Computed values

ZrN in Fm-3m, uniaxial tension along [100] superimposed on a constant hydrostatic pressure of 8 GPa, other stress components relaxed, stress and strain relative to the hydrostatic state; r2SCAN (remark: not checked against measurements; approximate; only a few wavevectors were tested); true stress at the onset of the first instability (soft phonon mode) 33.4 GPa; tensile ε_eng at instability onset 9.6 %
Pd2Al3 in P-3m1, D5₁₃ structure, uniaxial tension along [2-1-10], all other stress components relaxed; r2SCAN (remark: not checked against measurements; approximate; only a few wavevectors were tested); true stress at the onset of the first instability (soft phonon mode) 18.8 GPa; tensile ε_eng at instability onset 13.7 %
ZrAl3 in I4/mmm, D023 structure, in tension along [001], other stresses relaxed; r2SCAN (remark: not checked against measurements; approximate; only a few wavevectors were tested); true stress at the onset of the first instability (soft phonon mode) 20.4 GPa; tensile ε_eng at instability onset 14.5 %
SiO2 in P4_12_12, α-cristobalite, uniaxial tension along [001], other stresses relaxed; r2SCAN (remark: not checked against measurements; very rough; only a few wavevectors were tested); true stress at the onset of the first instability (soft phonon mode) 1.46 GPa; tensile ε_eng at instability onset 3.3 %
GeTe in R3m, polar rhombohedral structure, in biaxial tension in (10-10), equal strains in the plane, free along its normal; r2SCAN (remark: not checked against measurements; approximate; only a few wavevectors were tested); σ_true at first loss of stability (elastic instability) 1.95 GPa; biaxial ε_eng at instability onset 4.2 %
Co in Fm-3m, fully relaxed (111)[-1-12] shear deformation; PBEsol (remark: not checked against measurements; approximate; only a few wavevectors were tested); true stress at the onset of the first instability (soft phonon mode) 15.1 GPa; engineering shear strain at which the crystal first becomes unstable 15.1 %
TiSi2 in Cmcm, C49 structure, axes a < c < b, in shear on (010) along [100], other stresses relaxed; r2SCAN (remark: not checked against measurements; approximate; only a few wavevectors were tested); σ_true at first loss of stability (elastic instability) 16.8 GPa; engineering shear strain at which the crystal first becomes unstable 19.8 %
TaN in P-6m2, structure type WC, shear plane (11-20), shear direction [0001], other σ_ij = 0; r2SCAN (remark: not checked against measurements; approximate; only a few wavevectors were tested); σ_true at first loss of stability (elastic instability) 34.1 GPa; engineering shear strain at which the crystal first becomes unstable 17.2 %
Ru in Fm-3m, under uniaxial tension along [211], all other stress components relaxed; r2SCAN (remark: not checked against measurements; approximate; only a few wavevectors were tested); true stress at the onset of the first instability (soft phonon mode) 22.0 GPa; tensile ε_eng at instability onset 5.0 %
CdTe in F-43m, under equibiaxial tensile strain in the (111) plane, relaxed along the normal; r2SCAN (remark: not checked against measurements; approximate; only a few wavevectors were tested); true stress at the onset of the first instability (soft phonon mode) 6.28 GPa; biaxial ε_eng at instability onset 14.3 %